{"compound": "SnPbSe2", "space_group": "R-3m, No. 166", "system": "(11-20) slab, film 8.7 angstroms in thickness", "method": "DFT (PBE)", "mean distance to the nearest neighbour [Å]": 2.814, "distance between the film's outermost nuclei [Å]": 6.557, "shortest distance between two atoms [Å]": 2.782}
{"compound": "CuSe", "space_group": "P4/nmm", "system": "sheet, 1 layer", "method": "PBE+D3(BJ)", "mean distance to the nearest neighbour [Å]": 2.438, "height between the outermost atoms [Å]": 3.270, "lattice constant a [Å]": 3.617}
{"compound": "SnWTe4", "space_group": "Imma, No. 74", "system": "(110) slab, film 5.6 angstroms in thickness", "method": "DFT (r2SCAN)", "mean distance to the nearest neighbour [Å]": 2.683, "distance between the film's outermost nuclei [Å]": 3.535, "shortest distance between two atoms [Å]": 2.562}
{"compound": "RbFe2As2", "space_group": "I4/mmm", "system": "(101) surface, 3.6 Å film", "method": "DFT (PBEsol)", "mean distance to the nearest neighbour [Å]": 2.538, "distance between the film's outermost nuclei [Å]": 2.689, "shortest distance between two atoms [Å]": 2.304}